Calculated properties

Crystal & Space group & System & Theory & Remark & IP [eV] \\
\hline
iron selenide FeSe$_{2}$ & Pa$\bar{3}$ & (0 0 1) surface plane, slab thickness = 11.4 Å & r2SCAN meta-GGA & doubtful & 5.08 \\
(11$\bar{2}$0) Ga$_{4}$AlP$_{4}$As surface & R3m & slab thickness = 3.9 Å & GGA-PBEsol & - & 5.58 \\
Sb$_{2}$Se$_{2}$Te & R3m & 2D form, 3-layer & r2SCAN+D3(BJ) & doubtful & 4.30 \\
(1 0 0) B-type Y$_{2}$O$_{3}$ surface & - & slab thickness = 18.2 Å & HSE06 hybrid DFT & - & 6.09 \\
indium gallium arsenide In$_{4}$GaAs$_{5}$ & Imm2 & (1 0 0) surface plane, slab thickness = 6.5 Å & GGA-PBEsol & - & 4.91 \\
tin silicide SnSi$_{5}$ & P3m1 & (11$\bar{2}$0) surface plane, hydrogen-terminated film, 6.0 Å thick & DFT-LDA & - & 4.91 \\
InAl2AsSb2 & Cm & (010) surface, 8.7 Å film & GGA-PBE & - & 4.86 \\
scandium indium nitride ScInN$_{2}$ & P4/mmm & (1 1 0) surface plane, slab thickness = 4.5 Å & GGA-PBE & - & 3.76 \\